Computed values

At the r²SCAN+rVV10 level, a t-ZrO2 (001) slab in vacuum (P42/nmc, 6 cation layers) (O exchanged for NH on both surfaces at 1 per 26 Å² each, indexed to lattice parameters 3.6, 3.6 and 5.2 Å) (remark: not checked against measurements) shows an in-plane surface stress τ in the direction of the 5.08 Å cell vector (positive in tension) of 1.17 N/m, a surface stress f⊥ (perpendicular to the 5.08 Å cell edge, positive for tension) of 1.17 N/m and an abs. shear surface stress (along the 5.08 Å cell axis) of 5.07 N/m.